Compound; Space group; Case; Method; Result
YCoC; P42/mmc; -; r2SCAN; "rms displacement of Y along c at 298 K 0.065 Å; root-mean-square displacement of yttrium perpendicular to the c axis at 298 K 0.074 Å; rms displacement of Co along c at 298 K 0.086 Å; root-mean-square displacement of cobalt perpendicular to the c axis at 298 K 0.072 Å; rms displacement of C along c at 298 K 0.080 Å; root-mean-square displacement of carbon perpendicular to the c axis at 298 K 0.070 Å"
Zn₅TeSe₄; I4̄m2; p-type carriers; HSE06+SOC; "Seebeck coefficient at 300 K and a carrier concentration of 1e+18 cm⁻³ 414 μV K⁻¹; Seebeck coefficient at 300 K and a carrier concentration of 1e+19 cm⁻³ 230 μV K⁻¹; Seebeck coefficient at 300 K and a carrier concentration of 1e+20 cm⁻³ 105 μV K⁻¹; Seebeck coefficient at 300 K and a carrier concentration of 1e+21 cm⁻³ 67 μV K⁻¹"